DFT results

crystal	system	functional	remark	result
InGaZnO₄ (amorphous, low density, 5.24 g/cm³)	O atom (bonded to 1 In, 1 Ga and 1 Zn; 3.74 Å from the defect) (the higher in coupling of 2 such) at an O vacancy holding one H (charge +1; as H on metal; the missing O was bonded to 1 Ga and 2 Zn; nearest metals Ga at 1.9 Å, Zn at 2.1 Å, Zn at 2.2 Å, Zn at 3.0 Å and Ga at 3.0 Å)	r2SCAN meta-GGA	such values missed their lab check; a learned potential made the glass; includes a lasting rearrangement of the glass	quadrupole coupling C_Q of ¹⁷O 5.03 MHz; field-gradient asymmetry η 0.75
gaseous RuClBr2	name: dibromochlororuthenium	ωB97M-V//ωB97X-D3(BJ)	-	Ru 4d share of the extra electron's orbital in the relaxed anion 84 %; Ru 5s share of the extra electron's orbital in the relaxed anion 10 %; root-mean-square radius of the extra electron's orbital in the relaxed anion 1.2 Å
reaction N2H4* → 2 NH2* on Ru(0001) precovered with 0.6 cymene per nm²	1.59 nm² cell, cymene: p-cymene	harmonic transition-state theory on RPBE//rev-vdW-DF2	any barrier to entering the layer is left out	log10 of the reaction probability per collision from the gas (300 °C, if the layer doesn't block it) -2.3
Si-terminated NbSi₂(101̄2) with an adlayer of C atoms	1.53 nm² cell	rev-vdW-DF2	not checked against measurements; the surface itself rearranges	mean formation energy per adsorbate (2.0 per nm², against CH4(g) and H2(g)) 1.84 eV; mean formation energy per adsorbate (3.9 per nm², against CH4(g) and H2(g)) 2.02 eV; mean formation energy per adsorbate (10.4 per nm², against CH4(g) and H2(g)) 2.19 eV
polar orthorhombic (Pca21) ZrO2 with Ga on 6.25% of the cation sites, Sc on 6.25% of the cation sites and compensating vacancies on 3.12% of the O sites	stress-free, one quasi-random Zr28Ga2Sc2O62 cell, uniform polarization reversal with the polar and spacer layers swapping roles	r2SCAN meta-GGA	not checked against measurements; the polar phase is strongly distorted	switching barrier 45.4 meV per formula unit; energy of the reversed state relative to the start, with the dopants left in place 44.3 meV per formula unit; spontaneous polarization (half the charge switched along c) 34.9 μC/cm²
adsorbed cyclo[CH₂CH₂CH₂CH₂CH₂CH₂] on the Al-terminated RuAl(100) surface	-	RPBE//rev-vdW-DF2	the same calculation in rev-vdW-DF2 missed its lab check	adsorption energy (negative if bound) 0.17 eV; formation energy (against CH4(g) and H2(g)) 4.88 eV
gas-phase dissociative electron attachment e⁻ + SiBr(OMe)2 → Si(OMe)2 + Br⁻	-	ωB97M-V//ωB97X-D3(BJ)	not checked against measurements	thermochemical threshold energy at 0 K -1.39 eV
a-Si₃N₄ slab terminated by NH₂ (4.3 nm⁻²) and NH (4.3 nm⁻²)	reaction NH2* + tBuCOOH → O2CtBu* + NH3 (tBuCOOH = pivalic acid), 1.16 nm² cell	rev-vdW-DF2//r2SCAN+rVV10	r2SCAN+rVV10 missed its lab check on barriers; its edge-sharing tetrahedra may be unusually reactive; one patch of a glass that a learned potential made; the slab has a lower form	activation barrier (from the adsorbed state) 0.78 eV; transition-state energy (relative to the separated reactants) -0.22 eV